Simulation summary

compound & space group & method & remark & energy of formation [eV per atom] & measured \\
\hline
InB$_{3}$N$_{4}$ & P$\bar{4}$3m, cubic & PET-MAD-S 1.6 (machine-learned potential) & - & -0.30 & - \\
SnS$_{2}$ & Fd$\bar{3}$m, cubic & LAK & doubtful: it includes the strain energy of another functional's geometry & -0.51 & SnS2 (berndtite, P-3m1): formation enthalpy -153.6 kJ/mol (298 K) \\